Calculated properties

hydroxylated (101) face of α-cristobalite SiO₂ with 4.9 OH nm⁻² present as single silanols, band of the antisymmetric deformation of SiH3 bonded to O (2 modes per cell) at the reacting site after the step O-H* + SiH3(NiPr2) → O-SiH3* + HNiPr2, computational cell 1.6 nm² in area by rev-vdW-DF2 (remark: such values missed their lab check in r2SCAN+rVV10; the product may have lower forms) → intensity-weighted ⟨ν̃_harm⟩ 926 cm^-1
beta-Si3N4 (P63/m), Ti on Si's site next to interstitial H, charge -2, Cs symmetry, local vibrational mode: the 5th highest of 7, mostly of atoms other than the defect's H by r²SCAN → harmonic frequency 1207 cm^-1